Formula  Symmetry  Case  Functional  Remark  Result  measured
zinc blende Al0.75Sc0.25N with Si on 2.08% of the cation sites and C on 2.08% of the anion sites  -  stress-free, one quasi-random Al35Sc12SiCN47 cell  r²SCAN+rVV10  not checked against measurements  a lattice parameter 4.489 angstrom  -
halite-structured AlN with a cation-site Mg occupancy of 6.25% and compensating nitrogen vacancies making up 2.08% of the N sublattice  -  stress-free, one quasi-random Al45Mg3N47 cell  r²SCAN+rVV10  not checked against measurements  a lattice parameter 4.057 angstrom  -
CaTiO3 perovskite with 2 Gd on Ca sites and 1 calcium vacancy per 8 f.u.  -  lowest arrangement found, stress-free, space group Pm, pseudocubic axes a ≤ b ≤ c  r²SCAN+rVV10  not checked against measurements  unit cell parameter a 3.801 angstrom; lattice constant b 3.804 angstrom; unit cell parameter c 3.818 angstrom; volume per formula unit 55.20 Å3  -
layered hexagonal AlN alloyed with Y (8.33% of the cation sublattice), flat layers imposed  -  clamped to the wurtzite phase's (0001) plane at +1% biaxial strain, one quasi-random Al44Y4N48 cell  GGA-PBEsol  not checked against measurements  a lattice parameter 3.206 angstrom; c lattice parameter 4.450 angstrom  -
zb-GaN:Li,Hf with Li on 12.5% and Hf on 25% of cation sites  -  stress-free, one quasi-random Ga30Hf12Li6N48 cell  r2SCAN meta-GGA  not checked against measurements  a lattice parameter 4.626 angstrom  -
silicon carbide  F-43m  under a constant hydrostatic pressure of 4 GPa  r2SCAN meta-GGA  -  unit-cell parameter a 4.330 angstrom  SiC (3C, F-43m) at ambient pressure: a = 4.36 Å (300 K)
polar orthorhombic (Pca21) Hf0.25Zr0.75O2 with Ti on 6.25% of the cation sites  -  stress-free, one quasi-random Zr23Hf7Ti2O64 cell  HSE06 hybrid DFT  not checked against measurements  a lattice parameter 5.269 angstrom; b 5.032 angstrom; c lattice parameter 5.066 angstrom  -
Zn,Mo-codoped polar orthorhombic ZrO2 (Pca2₁) with 6.25% Zn and 6.25% Mo on the cation sites  -  stress-free, one quasi-random Zr28Zn2Mo2O64 cell  GGA-PBEsol  not checked against measurements  a lattice parameter 5.252 angstrom; b 5.028 angstrom; c lattice parameter 5.059 angstrom  -
layered hexagonal AlN alloyed with Li and Ta (16.7% and 16.7% of the cation sublattice, respectively), flat layers imposed  -  stress-free, one quasi-random Al32Li8Ta8N48 cell  GGA-PBEsol  not checked against measurements  a lattice parameter 3.372 angstrom; c lattice parameter 4.246 angstrom  -
Sr,Nb-codoped polar orthorhombic ZrO2 (Pca2₁) with 6.25% Sr and 12.5% Nb on the cation sites  -  stress-free, one quasi-random Zr26Nb4Sr2O64 cell  r²SCAN+rVV10  not checked against measurements  a lattice parameter 5.284 angstrom; b 5.071 angstrom; c lattice parameter 5.122 angstrom  -
cubic zinc-blende ZnS with 33.3% of the cations substituted by Cd  -  stress-free, one quasi-random Zn32Cd16S48 cell  r²SCAN+rVV10  not checked against measurements  a lattice parameter 5.525 angstrom  -
planar-constrained hexagonal h-Zn0.67Mg0.33O doped with In on 8.33% of cation sites and charge-balanced by 4.17% cation vacancies  -  stress-free, one quasi-random Zn26Mg16In4O48 cell  DFT-LDA  not checked against measurements  a lattice parameter 3.442 angstrom; c lattice parameter 4.315 angstrom  -